Simulation summary

Calculations on gaseous [Mg(iPr)2]2 with PBE0-D3(BJ) yield a closest Mg-C separation between the central atom and its ligands of 2.113 Å, an upper end of the range of central Mg to ligand C distances of 2.274 Å, an IAO net atomic charge on the central magnesium atom of 1.43 e, a QTAIM charge on the central Mg of 1.61 e and a separation of the two central atoms of 2.663 Å.